- hexagonal Tl(10-10)/tetragonal Bi2O2Se(112) interface: r2SCAN+rVV10 minimum distance across the interface d_min 2.69 Å, interface dipole barrier -0.284 eV